crystal  symmetry  system  functional  remark  result
α-Al2O3  R-3c  Zn on Al's site next to interstitial H, net spin 1 μB at charge -1 and 0 μB at charge -2  DD-r2SCAN  one charge is never the lowest (negative U); the pair isn't bound at some charges  mass-weighted displacement ΔQ between the charge states (-1/-2) 2.74 amu^½ Å; largest displacement of an atom between the charge states (-1/-2) 0.30 Å
bixbyite In2O3  Ia-3  pair made of a vacancy on the In sublattice and substitutional Mo on the In site, on the In site with 6 O neighbours at a mean 2.18 Å and the In site with 6 O neighbours at a mean 2.19 Å, net spin 1 μB at charge +1 and 0 μB at charge 0  HSE06  one charge is never the lowest (negative U)  mass-weighted displacement ΔQ between the charge states (+1/0) 2.94 amu^½ Å; largest displacement of an atom between the charge states (+1/0) 0.17 Å
near-interface N_O in an a-HfO2/a-SiO2 stack  -  1.3 Å into the amorphous HfO2 from interface 1, at a site bonded to 3 Hf  HSE06  one site in one model; includes a wider rearrangement of the stack; this method missed its lab check; includes rebonding  mass-weighted displacement ΔQ between the charge states (+2/-1) 27.8 amu^½ Å
interstitial H near the interface of amorphous Al2O3 on monolayer MoS2  -  2.4 Å into the amorphous Al2O3 from interface 1, bonded to 1 O at charge +1, bonded to 1 H at charge -1  HSE06+D3(BJ)  one site in one model; one charge is only metastable; its depth differs with its charge; this method missed its lab check; includes rebonding  mass-weighted displacement ΔQ between the charge states (+1/0) 4.3 amu^½ Å
interface-adjacent H interstitial in the Al2O3/In0.5Ga0.5As(110) heterostructure  -  0.2 Å into the amorphous Al2O3 from interface 2, the lower (110) face of In0.5Ga0.5As against Al2O3, bonded to 1 As at charge +1, bonded to 1 Al + 1 Ga at charge -1  HSE06  one site in one model; one charge is only metastable; includes a wider rearrangement of the stack; this method missed its lab check; includes rebonding  mass-weighted displacement ΔQ between the charge states (+1/-1) 21.0 amu^½ Å
hexagonal La2O3  P-3m1  Ti on La's site, net spin 1 μB at charge +2 and 0 μB at charge +1  DD-r2SCAN  -  mass-weighted displacement ΔQ between the charge states (+2/+1) 3.50 amu^½ Å; largest displacement of an atom between the charge states (+2/+1) 0.20 Å
ordered Hf0.5Zr0.5O2  Pc  pair made of a H interstitial and substitutional C on the O site, on the O site with 1 Hf + 2 Zr neighbours at a mean 2.11 Å, net spin 0 μB at charge +3 and 1 μB at charge +2, in a metastable form at charge +2  HISS  it has rearranged away from the named sites; one charge is never the lowest (negative U)  mass-weighted displacement ΔQ between the charge states (+3/+2) 4.12 amu^½ Å; largest displacement of an atom between the charge states (+3/+2) 0.45 Å
β-Ga2O3  C2/m  pair made of a vacancy on the O sublattice and substitutional C on the O site, on the O site with 4 Ga neighbours at a mean 2.01 Å and the O site with 3 Ga neighbours at a mean 1.87 Å, net spin 1 μB at charge +3 and 0 μB at charge +2  HISS  one charge is never the lowest (negative U); the pair isn't bound at some charges  mass-weighted displacement ΔQ between the charge states (+3/+2) 2.57 amu^½ Å; largest displacement of an atom between the charge states (+3/+2) 0.16 Å